DFT results

1. melt-quenched amorphous InGaZnO4 (quench rate 3 K/ps), O atom (bonded to 2 In, 1 Ga and 1 Zn; 3.72 Å from the defect) at interstitial H (charge +1; as a hydroxyl; nearest metals Ga at 2.4 Å, Zn at 2.5 Å, In at 2.9 Å, Zn at 3.0 Å and Ga at 3.3 Å): DFT (r2SCAN) (remark: such values missed their lab check; a learned potential made the glass) C_Q(¹⁷O) -1.68 MHz, ηQ 0.60
2. β-Si3N4(0001) with 6.0 NH2 and 6.0 NH per nm², band of the symmetric Si-N stretch of NH bonded to two Si (mixed with the rock of SiH3 bonded to N; skeletal bend at SiH3 bonded to N; one mode per cell) at the reacting site after the step N-H* + SiH3(NiPr2) → N-SiH3* + HNiPr2, 1.5 nm² cell: DFT (PBEsol) (remark: not checked against measurements; the product may have lower forms) out-of-plane IR intensity per cell 17 km/mol
3. V_O–2H complex near the Al2O3/Ge(001) interface, 0.4 Å into the amorphous Al2O3 from interface 1, the upper (001) face of Ge against Al2O3: DFT (r2SCAN) (remark: one site in one model; one charge is only metastable; the passivant doesn't stay bonded at the defect; includes a wider rearrangement of the stack; its rebonding leaves an atom further out short of a bond; the same calculation in HSE06 missed its lab check) Et − Ev (+2/0), Ge -0.17 eV
4. (110) cubic Ir surface (space group Fm-3m), 16.3 Å slab, with a stepped cut in a cell of 2.72 × 7.69 Å, for the outermost Ir atom: DFT (r2SCAN) (remark: r2SCAN probably overstates the clean faces' magnetism) net Bader charge -0.10 e, nearest-neighbour Ir-Ir distance 2.595 Å
5. MgCp2 adsorbed on bare RuAl(110), coverage 1.00 per nm², intact: r²SCAN+rVV10 (remark: this method missed its lab check; partly dissociated, with a bond stretched by over 18%; at best metastable, as a reacted form is lower in r2SCAN+rVV10) E_ads (negative for stable adsorption) -2.15 eV
6. surface-fluorinated (-111)-oriented monoclinic HfO2 (fluorine areal density 18.3 nm⁻²), surface Hf atom (bonded to 4 F and O, and to 2 N of the adsorbate; 0.1 Å below the adsorbate-free surface's top heavy atom) beside intact adsorbed SiH(NMe2)3, coverage 0.76 per nm²: HSE06 ΔSCF on r²SCAN+rVV10 geometries (remark: its lab check passed, but had no case like this; the surface is metastable, as it has a lower form; a bond of the surface opens; less sure for a transition metal in a compound) Hf 4f7/2 core-level shift with respect to the substrate line 1.11 eV
7. corundum (Al2O3), Ir in an interstitial position (Ir_{i}), charge -2, spin 1/2, about C1 symmetry, nucleus: Al with 6 O at 1.84 to 1.99 Å, 4.37 Å from the atom with the most spin: r²SCAN on HSE06 geometries (remark: a lower, rearranged state exists) ²⁷Al quadrupolar coupling constant -4.62 MHz, site spin magnetisation (Voronoi-cell integration) 0.012 electrons
8. α-quartz SiO2 (space group P3221), F on O's site next to Hf on Si's site, in its lowest form at each charge: DFT (r2SCAN) (remark: not checked against measurements) relaxation volume ΔV_rel of the +1 charge state, Fermi energy at the valence band edge 9.1 Å3, defect relaxation volume in charge state +1 at EF = E_CBM 24.0 Å3, gradient of formation energy against tensile biaxial strain, (001) plane, charge +1, p-type limit (EF at VBM) -40 meV/%, rate of change of the formation energy with uniaxial-stress tensile strain along [100], q = +1, Fermi energy at the valence band edge, lowest value over orientations -57 meV/%, strain coefficient of the formation energy (tension positive) for uniaxial loading along [100] with free lateral relaxation, most positive over orientations, charge +1, Fermi level at EV 26 meV/%
9. adsorbed SiH3SiH2SiH2 on the mixed Ru/Si-terminated (110) surface of CsCl-type RuSi with a precoverage of 7.2 Cl atoms per nm², 0.97 nm² cell: optB88-vdW//rev-vdW-DF2 (remark: the same calculation in rev-vdW-DF2 missed its lab check on clean surfaces; the surface itself rearranges; the layer rearranges into a higher form than its reference, and a lower one may exist; an adsorbate has partly split) weakening of adsorption relative to the clean surface (positive if weaker) 2.01 eV
10. gas-phase protolysis Ti(N(CH3)2)3Cp + HCOOH → Ti(N(CH3)2)2(HCOO)Cp + HN(CH3)2: ωB97X-D3(BJ) singlet TS entropy with respect to the isolated reactants (step 2 of 2, 298 K, 1 bar) -209.3 J/(mol K), ZPE correction to the TS enthalpy relative to the isolated reactants (singlet surface, step 2 of 2) 13.8 kJ/mol
11. 4H-SiC, Ga–F defect pair (Ga_{Si}–F_{i}), 4H polytype, charge -1, spin 1/2, on the hexagonal site of Si, about C1 symmetry, nucleus: F with 2 Si at 1.79 to 1.97 Å and 1 Ga at 1.95 Å, part of the defect, 2.25 Å from the atom with the most spin: hybrid DFT (HSE06) (remark: this charge is never the stable one; in a test radical the isotropic part was over 25% off the all-electron value) ¹⁹F isotropic hfc constant 193 MHz, ¹⁹F axial hyperfine parameter (A∥ − a_iso)/2 109 MHz
12. uncovered (110) face of molybdenum, intact adsorbed SiH2(NMe2)2, coverage 0.89 per nm²: r²SCAN on r²SCAN+rVV10 geometries work function Φ of the adsorbate/substrate system 3.69 eV